Calculated properties

Formula  Space group  Method  Remark  V/N [Å^3/atom]
Sr2ZrFeO6  Fm-3m  r2SCAN  doubtful  12.2